| Crystal | System | Functional | Remark | pre-reaction adsorption energy, negative when bound [eV] | E_rxn (product vs. separated reactants) [eV] |
|---|---|---|---|---|---|
| otherwise H-covered Si(110) | reaction SbH3(g) → SbH2* + H* (dissociative adsorption) at two bonded surface atoms (bare Si and bare Si), 1.25 nm² cell | HSE06-D3(BJ)//r2SCAN+rVV10 with a ωB97M-V cluster correction | not checked against measurements | -0.58 | -2.86 |